When orthorhombic Ag3Sn (-1% biaxial strain in the (001) plane) is calculated with DFT-r2SCAN, the frequency of the lowest Γ-point optical mode (negative values denote imaginary frequencies) is 57.88 1/cm.

We ran rVV10 on tetragonal CuGaSe2 (copper gallium selenide) (P-4m2) and found that its frequency of the lowest Γ-point optical mode (negative values denote imaginary frequencies) is 62.85 1/cm.